When 4H-Ge (under biaxial strain of -4.5% in the (0001) plane, other dimensions fixed) is calculated with GFN1-xTB (tight binding), the ΔE vs. the undeformed cell is 59.14 meV/atom and the mean in-plane stress (negative in compression) is -9.628 GPa.

When Fe4MgNiO8 [R3m] ((0001) biaxial strain, ε = -1.6%) is calculated with rigid-ion Morse (force field) (remark: not the ground state), the ΔE vs. the undeformed cell is 5.598 meV/atom and the mean in-plane stress (negative in compression) is -5.639 GPa.

When F6K2Si [Fm-3m] ((111) biaxial strain, ε = -0.5%) is calculated with LDA, the ΔE vs. the undeformed cell is 0.335 meV/atom and the mean in-plane stress (negative in compression) is -0.282 GPa.

We ran PET-OMat-S (machine-learned potential) on geikielite (MgO3Ti) [R-3] (-3% strain along [11-20], no Poisson relaxation) and found that its ΔE vs. the undeformed cell is 9.409 meV/atom and its σ_uniaxial (tensile > 0) is -9.630 GPa.

We ran LDA on ordered Mg0.5Zn0.5O [P-4m2] ((001) biaxial strain, ε = -3%) and found that its ΔE vs. the undeformed cell is 7.343 meV/atom and its mean in-plane stress (negative in compression) is -3.475 GPa.

We ran PET-OMAD-S (machine-learned potential) on AgAu2Sn [P-6m2] (under biaxial strain of +2% in the (0001) plane, other dimensions fixed) and found that its ΔE vs. the undeformed cell is 8.815 meV/atom and its mean in-plane stress (negative in compression) is 3.203 GPa.

When Ge3Si7 [R3m] (-1.6% biaxial strain in the (010) plane) is calculated with PBEsol, the ΔE vs. the undeformed cell is 6.575 meV/atom and the mean in-plane stress (negative in compression) is -3.174 GPa.

We ran SevenNet-0 (machine-learned potential) on ordered CdSe0.5S0.5 [P-4m2] ((001) biaxial strain, ε = -0.75%) and found that its ΔE vs. the undeformed cell is 0.385 meV/atom and its mean in-plane stress (negative in compression) is -0.292 GPa.

We ran r2SCAN+D3(BJ)-ATM on Pt3S2Se4 [P3m1] ((0001) biaxial strain, ε = +0.5%) (remark: doubtful: it relaxed to a cell whose proportions differ from the given one's by over 8%) and found that its ΔE vs. the undeformed cell is 0.588 meV/atom and its mean in-plane stress (negative in compression) is 0.892 GPa.

We ran PET-OMat-S+D3(BJ) (machine-learned potential) on Cd2STe2Zn [Imm2] (under biaxial strain of +2% in the (001) plane, other dimensions fixed) and found that its ΔE vs. the undeformed cell is 7.218 meV/atom and its mean in-plane stress (negative in compression) is 1.887 GPa.

We ran PBEsol on CoPdSbAs [Pmm2] (+2.4% biaxial strain in the (001) plane) (remark: doubtful) and found that its ΔE vs. the undeformed cell is 10.04 meV/atom.

When wurtzite BrLi [P63mc] (-1.5% [1-100] uniaxial strain) is calculated with PET-MAD-S 1.6 (machine-learned potential), the ΔE vs. the undeformed cell is 0.312 meV/atom and the σ_uniaxial (tensile > 0) is -0.270 GPa.

When Co8NbTi3 [R3m] ((11-20) biaxial strain, ε = +1.5%) is calculated with MACE-MPA-0 (machine-learned potential), the ΔE vs. the undeformed cell is 4.927 meV/atom and the mean in-plane stress (negative in compression) is 4.102 GPa.

We ran PBE on ordered Ge1.5Si1.5N4 [P-6] ((0001) biaxial strain, ε = -1.5%) and found that its ΔE vs. the undeformed cell is 7.684 meV/atom and its mean in-plane stress (negative in compression) is -6.979 GPa.

We ran MEAM (force field) on MnCo7 [P4/mmm] (+2% biaxial strain in the (001) plane) and found that its ΔE vs. the undeformed cell is 3.001 meV/atom and its mean in-plane stress (negative in compression) is 2.314 GPa.

We ran SevenNet-l3i5 (machine-learned potential) on TaNbAsP [Cm] (+2.4% uniaxial strain along [010], other dimensions held) and found that its ΔE vs. the undeformed cell is 8.793 meV/atom and its σ_uniaxial (tensile > 0) is 6.787 GPa.

When GeO6SnZn2 [R3] ((0001) biaxial strain, ε = +2.25%) is calculated with rigid-ion Morse (force field), the ΔE vs. the undeformed cell is 13.06 meV/atom and the mean in-plane stress (negative in compression) is 8.602 GPa.

We ran LDA on marcasite-type FeSe2 (+1.2% [010] uniaxial strain) (remark: doubtful) and found that its ΔE vs. the undeformed cell is 2.278 meV/atom and its σ_uniaxial (tensile > 0) is 3.803 GPa.

When O2Si [Pna21] ((001) biaxial strain, ε = -1.5%) is calculated with non-SCC DFTB (tight binding), the ΔE vs. the undeformed cell is 1.057 meV/atom and the mean in-plane stress (negative in compression) is -0.816 GPa.

When BaSrZr2O6 [P4/mmm] (-2.4% biaxial strain in the (110) plane, other dimensions held) is calculated with PBE (remark: doubtful), the ΔE vs. the undeformed cell is 21.35 meV/atom.

When ordered Na0.75Li0.25S [P3m1] ((0001) biaxial strain, ε = +1%) is calculated with PET-OMat-S (machine-learned potential), the ΔE vs. the undeformed cell is 0.937 meV/atom and the mean in-plane stress (negative in compression) is 0.679 GPa.

When Hg3S5SeZn3 [P3m1] ((0001) biaxial strain, ε = +2%) is calculated with MACE-MPA-0+D3(BJ) (machine-learned potential), the ΔE vs. the undeformed cell is 5.343 meV/atom and the mean in-plane stress (negative in compression) is 1.809 GPa.

We ran PBEsol on a two-dimensional crystal of BN (uniaxial strain εxx = -2.4%, x ∥ shortest lattice vector) (remark: doubtful: it includes the strain energy of another functional's geometry) and found that its ΔE vs. the undeformed cell is 10.45 meV/atom.

We ran PBEsol on BaO3Si [Amm2] ((001) biaxial strain, ε = +1%) and found that its ΔE vs. the undeformed cell is 1.842 meV/atom and its mean in-plane stress (negative in compression) is 2.435 GPa.

We ran GFN1-xTB (tight binding) on β-Sn [I41/amd] (+1% biaxial strain in the (001) plane) and found that its ΔE vs. the undeformed cell is 3.454 meV/atom and its mean in-plane stress (negative in compression) is 2.512 GPa.

When HfO2 [P42/nmc] ((001) biaxial strain, ε = -1.2%) is calculated with LDA, the ΔE vs. the undeformed cell is 6.073 meV/atom and the mean in-plane stress (negative in compression) is -7.984 GPa.

We ran PBE+D3(BJ) on CuTlSe2 [I-42d] (+1.5% biaxial strain in the (001) plane) and found that its ΔE vs. the undeformed cell is 1.799 meV/atom and its mean in-plane stress (negative in compression) is 0.680 GPa.

When CdGe2O7Sn [C2] ((001) biaxial strain, ε = -0.8%) is calculated with MACE-MPA-0+D3(BJ) (machine-learned potential), the ΔE vs. the undeformed cell is 0.788 meV/atom and the mean in-plane stress (negative in compression) is -1.207 GPa.

We ran rev-vdW-DF2 on Mo4S5SeTe2 [Cm] ((100) biaxial strain, ε = +0.75%) and found that its ΔE vs. the undeformed cell is 1.443 meV/atom and its mean in-plane stress (negative in compression) is 1.590 GPa.

When Ga5P3As2 [R3m] (-1% uniaxial strain along [0001]) is calculated with GFN1-xTB (tight binding), the ΔE vs. the undeformed cell is 0.809 meV/atom and the σ_uniaxial (tensile > 0) is -1.112 GPa.

We ran rev-vdW-DF2 on a two-dimensional crystal of GeSb2Se4 (+1.2% in-plane biaxial strain) and found that its ΔE vs. the undeformed cell is 2.059 meV/atom and its avg. in-plane σ2D (tension > 0) is 1.312 N/m.

We ran PET-MAD-S 1.6 (machine-learned potential) on CoGeNiSi [P21] ((001) biaxial strain, ε = -1%) and found that its ΔE vs. the undeformed cell is 1.604 meV/atom and its mean in-plane stress (negative in compression) is -2.234 GPa.